Calculated properties

a fit to the RPA's screening (on r2SCAN's bands) predicts that MgCd2Se3 (space group Cc) has a screening wavenumber of 1.16 Å⁻¹. a fit to the RPA's screening (on r2SCAN's bands) gives Ca2 Li3 O6 Sb1 (space group C2/m) a screening wavenumber of 1.40 Å⁻¹. a fit to the RPA's screening (on r2SCAN's bands) gives ordered ZnTe0.25S0.75 (space group P-43m) a screening wavenumber of 1.25 Å⁻¹. a fit to the RPA's screening (on r2SCAN's bands) predicts that Nb1 O5 Sb1 (space group C2/c) has a screening wavenumber of 1.39 Å⁻¹. a fit to the RPA's screening (on r2SCAN's bands) gives OsAl2 (space group I4/mmm) a screening wavenumber of 1.41 Å⁻¹. a fit to the RPA's screening (on r2SCAN's bands) gives CdZn4Se5 (space group I-4) a screening wavenumber of 1.22 Å⁻¹. a fit to the RPA's screening (on r2SCAN's bands) gives As3 F1 Mg5 O12 (space group P6_3/m) a screening wavenumber of 1.41 Å⁻¹. a fit to the RPA's screening (on r2SCAN's bands) gives rhombohedral YOF (space group R-3m) a screening wavenumber of 1.46 Å⁻¹. a fit to the RPA's screening (on r2SCAN's bands) gives Al1 Nd1 O4 Sr1 (space group I4mm) a screening wavenumber of 1.45 Å⁻¹. a fit to the RPA's screening (on r2SCAN's bands) gives rhombohedral Al4C3 (space group R-3m) a screening wavenumber of 1.33 Å⁻¹. a fit to the RPA's screening (on r2SCAN's bands) gives Ge1 In2 N4 Zn1 (space group I-42m) a screening wavenumber of 1.36 Å⁻¹. a fit to the RPA's screening (on r2SCAN's bands) predicts that O2 Ti1 (space group P-3m1) has a screening wavenumber of 1.37 Å⁻¹. a fit to the RPA's screening (on r2SCAN's bands) predicts that LaGeSbO6 (space group P312) has a screening wavenumber of 1.43 Å⁻¹. a fit to the RPA's screening (on r2SCAN's bands) predicts that Al1 B1 Cu2 Se4 (space group I-4) has a screening wavenumber of 1.27 Å⁻¹. a fit to the RPA's screening (on r2SCAN's bands) predicts that defect chalcopyrite CdGa2Te4 has a screening wavenumber of 1.15 Å⁻¹. a fit to the RPA's screening (on r2SCAN's bands) predicts that Cd1 Ga1 Sb1 Te1 (space group R3m) has a screening wavenumber of 1.13 Å⁻¹.